Computed values

With DFT (r2SCAN), we obtain for Cu$_{2}$Ga$_{5}$O$_{2}$N (space group P2$_{1}$/c) a volume of 13.9 Å³ per atom. Calculations on Hf$_{4}$PtSi$_{5}$ (space group C2/m) with DFT (r2SCAN) yield a volume of 16.2 Å³ per atom. With DFT (r2SCAN), we obtain for Zr$_{3}$Nb$_{2}$Sn$_{2}$Si (space group I4/m) a volume of 19.9 Å³ per atom. With DFT (r2SCAN), we obtain for Sr4Sn5W2O12 (space group P1) (no spin) a volume of 17.8 Å³ per atom. Calculations on Ba$_{2}$GaO$_{3}$ (space group P2$_{1}$) with DFT (r2SCAN) yield a volume of 19.9 Å³ per atom. Calculations on CuPI5 (space group Pnnm) with r2SCAN+rVV10 yield a volume of 37.3 Å³ per atom. With DFT (r2SCAN), we obtain for RbSr$_{2}$AsI$_{2}$ (space group C2/m) a volume of 40.5 Å³ per atom. Calculations on Co$_{2}$RhSi (space group F$\bar{4}$3m) with DFT (r2SCAN) yield a volume of 11.7 Å³ per atom. With DFT (r2SCAN), we obtain for ScZr$_{3}$N$_{5}$ (space group Pbam) a volume of 12.2 Å³ per atom. With DFT (PBEsol), we obtain for MgSi5 (space group Cmcm) a volume of 20.2 Å³ per atom. Calculations on Sb2B3N3TeBr (space group P321) with r2SCAN+rVV10 yield a volume of 20.5 Å³ per atom. With DFT (r2SCAN), we obtain for Cu$_{7}$O$_{4}$(AsO$_{4}$)F$_{4}$ (space group Fdd2) a volume of 10.7 Å³ per atom. Calculations on FeReF$_{7}$ (space group P$\bar{1}$) with r2SCAN+U+rVV10 yield a volume of 13.4 Å³ per atom. With r2SCAN+rVV10, we obtain for AlTiS3 (space group P-3m1) a volume of 19.9 Å³ per atom. Calculations on ZrTi2Si (space group I41/amd) with DFT (r2SCAN) yield a volume of 17.6 Å³ per atom. Calculations on La$_{3}$Th$_{4}$Ga$_{3}$ (space group Im$\bar{3}$m) with DFT (r2SCAN) yield a volume of 30.7 Å³ per atom. Calculations on ZrMoBN (space group Cmcm) with DFT (r2SCAN) yield a volume of 11.2 Å³ per atom. With r2SCAN+rVV10, we obtain for P$_{4}$S$_{10}$ (space group P$\bar{1}$) a volume of 25.0 Å³ per atom. Calculations on BaPdIn$_{4}$ (space group Cmcm) with DFT (r2SCAN) yield a volume of 26.1 Å³ per atom. Calculations on Th$_{2}$HfZr$_{3}$Se$_{6}$S$_{6}$ (space group P$\bar{1}$) with r2SCAN+rVV10 yield a volume of 23.6 Å³ per atom. With DFT (r2SCAN), we obtain for Nb$_{2}$FeCo (space group C2/m) a volume of 14.5 Å³ per atom. Calculations on Sr$_{4}$NiO$_{5}$ (space group P$\bar{3}$m1) with r2SCAN+U yield a volume of 17.5 Å³ per atom. Calculations on ZrNH (space group P$\bar{6}$2m) with DFT (r2SCAN) yield a volume of 9.1 Å³ per atom. Calculations on BaLaNbO$_{5}$ (space group P2$_{1}$/c) with DFT (r2SCAN) yield a volume of 15.2 Å³ per atom.